| crystal | case | method | remark | result |
|---|---|---|---|---|
| gas-phase reaction Mo(CO)5(thf) → Mo(CO)4(thf) + CO | thf: tetrahydrofuran | r2SCAN-D4//PBE0-D3(BJ) | this method missed its lab check | bond-breaking enthalpy at 298 K 153.5 kJ/mol |
| the gas-phase reaction In(hmds)3 → In(hmds)2 + hmds | hmds: bis(trimethylsilyl)amido | PBE0-D3(BJ) | not checked against measurements | bond-breaking enthalpy at 298 K 339.0 kJ/mol; reaction entropy ΔSr (298 K, 1 bar) 273 J/(mol K) |
| gas-phase reaction MnCp(CO)2(OH2) → MnCp(CO)2 + H2O | - | ωB97M-V//PBE0-D3(BJ) | this method missed its lab check; unsure, as CCSD(T) disagrees; a ground state's spin is unsure | bond-breaking enthalpy at 298 K 54.1 kJ/mol; ΔrG (298 K, 1 bar) 6 kJ/mol; ΔrG (500 K, 1 bar) -28 kJ/mol; ΔrG (700 K, 1 bar) -61 kJ/mol |
| gas-phase reaction IrCp(CO)(N2) → IrCp(CO) + N2 | - | ωB97M-V//PBE0-D3(BJ) | not checked against measurements; a ground state's spin is unsure | bond-breaking enthalpy at 298 K 118.3 kJ/mol; ΔrG (298 K, 1 bar) 72 kJ/mol; ΔrG (500 K, 1 bar) 40 kJ/mol; ΔrG (700 K, 1 bar) 9 kJ/mol |
| gas-phase reaction SiMe2(NMe2)2 → SiMe(NMe2)2 + Me | - | CCSD(T)//PBE0-D3(BJ) | - | bond-breaking enthalpy at 298 K 381.8 kJ/mol |
| gas-phase reaction SnCl2(OiPr)2 → SnCl(OiPr)2 + Cl | - | PBE0-D3(BJ) | - | bond-breaking enthalpy at 298 K 355.8 kJ/mol; reaction entropy ΔSr (298 K, 1 bar) 156 J/(mol K) |
| gas-phase reaction Ti(NEtMe)(OMe)3 → Ti(NEtMe)(OMe)2 + OMe | - | PBE0-D3(BJ) | not checked against measurements | bond-breaking enthalpy at 298 K 378.0 kJ/mol; reaction entropy ΔSr (298 K, 1 bar) 160 J/(mol K) |
| gas-phase reaction Ge(OtBu)4 → Ge(OtBu)3 + OtBu | - | ωB97M-V//PBE0-D3(BJ) | not checked against measurements | bond-breaking enthalpy at 298 K 394.6 kJ/mol; ΔrG (298 K, 1 bar) 328 kJ/mol; ΔrG (500 K, 1 bar) 282 kJ/mol; ΔrG (700 K, 1 bar) 235 kJ/mol |
| gas-phase reaction Cu(OtBu) → Cu + OtBu | - | r2SCAN-D4//PBE0-D3(BJ) | not checked against measurements | bond-breaking enthalpy at 298 K 260.0 kJ/mol |
| the gas-phase reaction WCl5(OMe2) → WCl5 + Me2O | - | CCSD(T)//PBE0-D3(BJ) | spin-orbit coupling is treated only roughly | bond-breaking enthalpy at 298 K 77.9 kJ/mol |
| gas-phase reaction Mg(OH)2 → Mg(OH) + OH | - | PBE0-D3(BJ) | not checked against measurements | bond-breaking enthalpy at 298 K 428.0 kJ/mol; reaction entropy ΔSr (298 K, 1 bar) 133 J/(mol K) |
| the gas-phase reaction TeMe(OH) → TeMe + OH | - | ωB97M(2)//PBE0-D3(BJ) | not checked against measurements; spin-orbit coupling is treated only roughly | bond-breaking enthalpy at 298 K 264.8 kJ/mol |
| the gas-phase reaction Ti(nPr)Cl3 → TiCl3 + nPr | - | PBE0-D3(BJ) | - | bond-breaking enthalpy at 298 K 201.1 kJ/mol; reaction entropy ΔSr (298 K, 1 bar) 183 J/(mol K) |
| gas-phase reaction ReCp(CO)2(OH2) → ReCp(CO)(OH2) + CO | - | r2SCAN-D4//PBE0-D3(BJ) | not checked against measurements | bond-breaking enthalpy at 298 K 291.7 kJ/mol |
| the gas-phase reaction Zr(MeCp)(OtBu)3 → Zr(MeCp)(OtBu)2 + OtBu | - | ωB97M-V//PBE0-D3(BJ) | not checked against measurements | bond-breaking enthalpy at 298 K 456.4 kJ/mol; ΔrG (298 K, 1 bar) 398 kJ/mol; ΔrG (500 K, 1 bar) 355 kJ/mol; ΔrG (700 K, 1 bar) 313 kJ/mol |
| the gas-phase reaction HfBr → Hf + Br | - | ωB97M(2)//PBE0-D3(BJ) | not checked against measurements; spin-orbit coupling is treated only roughly | bond-breaking enthalpy at 298 K 401.4 kJ/mol |
| gas-phase reaction WOF4(NH3) → WOF4 + NH3 | - | ωB97M(2)//PBE0-D3(BJ) | this method missed its lab check | bond-breaking enthalpy at 298 K 107.1 kJ/mol |
| gas-phase reaction AlH3(NEtMe2) → AlH2(NEtMe2) + H | - | ωB97M(2)//PBE0-D3(BJ) | not checked against measurements | bond-breaking enthalpy at 298 K 372.6 kJ/mol |
| gas-phase reaction ScCl2(OSiMe3) → ScCl2 + OSiMe3 | - | CCSD(T)//PBE0-D3(BJ) | not checked against measurements | bond-breaking enthalpy at 298 K 578.6 kJ/mol |
| gas-phase reaction SiH3(NHMe) → SiH3 + NHMe | - | ωB97M(2)//PBE0-D3(BJ) | not checked against measurements | bond-breaking enthalpy at 298 K 404.7 kJ/mol |
| gas-phase reaction NbF5(SMe2) → NbF5 + Me2S | - | CCSD(T)//PBE0-D3(BJ) | not checked against measurements | bond-breaking enthalpy at 298 K 91.4 kJ/mol |
| the gas-phase reaction AlMe → Al + Me | - | CCSD(T)//PBE0-D3(BJ) | not checked against measurements | bond-breaking enthalpy at 298 K 295.3 kJ/mol |
| the gas-phase reaction Zn(NHMe)2 → Zn(NHMe) + NHMe | - | CCSD(T)//PBE0-D3(BJ) | not checked against measurements | bond-breaking enthalpy at 298 K 333.2 kJ/mol |
| the gas-phase reaction MgCl(NiPr2) → MgCl + NiPr2 | - | r2SCAN-D4//PBE0-D3(BJ) | not checked against measurements | bond-breaking enthalpy at 298 K 273.5 kJ/mol |
| the gas-phase reaction BCl2(NEtMe) → BCl(NEtMe) + Cl | - | PBE0-D3(BJ) | not checked against measurements | bond-breaking enthalpy at 298 K 493.9 kJ/mol; reaction entropy ΔSr (298 K, 1 bar) 143 J/(mol K) |
| gas-phase reaction SnCl2(AsH3) → SnCl2 + AsH3 | - | ωB97M-V//PBE0-D3(BJ) | not checked against measurements | bond-breaking enthalpy at 298 K 32.7 kJ/mol; ΔrG (298 K, 1 bar) -5 kJ/mol; ΔrG (500 K, 1 bar) -33 kJ/mol; ΔrG (700 K, 1 bar) -61 kJ/mol |
| gas-phase reaction GaH(NMe2)2 → GaH(NMe2) + NMe2 | - | ωB97M-V//PBE0-D3(BJ) | not checked against measurements | bond-breaking enthalpy at 298 K 312.1 kJ/mol; ΔrG (298 K, 1 bar) 256 kJ/mol; ΔrG (500 K, 1 bar) 216 kJ/mol; ΔrG (700 K, 1 bar) 177 kJ/mol |
| gas-phase reaction AlMe(OH)2 → Al(OH)2 + Me | - | ωB97M(2)//PBE0-D3(BJ) | not checked against measurements | bond-breaking enthalpy at 298 K 354.9 kJ/mol |
| gas-phase reaction Y(NiPr2)3 → Y(NiPr2)2 + NiPr2 | - | PBE0-D3(BJ) | not checked against measurements | bond-breaking enthalpy at 298 K 359.2 kJ/mol; reaction entropy ΔSr (298 K, 1 bar) 215 J/(mol K) |
| the gas-phase reaction Ga(OEt)3 → Ga(OEt)2 + OEt | - | CCSD(T)//PBE0-D3(BJ) | not checked against measurements | bond-breaking enthalpy at 298 K 383.5 kJ/mol |
| gas-phase reaction SiMe3(nBu) → SiMe3 + nBu | - | r2SCAN-D4//PBE0-D3(BJ) | - | bond-breaking enthalpy at 298 K 337.6 kJ/mol |
| the gas-phase reaction Mg(acac)2(PMe3) → Mg(acac)2 + PMe3 | acac: acetylacetonato | r2SCAN-D4//PBE0-D3(BJ) | not checked against measurements | bond-breaking enthalpy at 298 K 39.2 kJ/mol |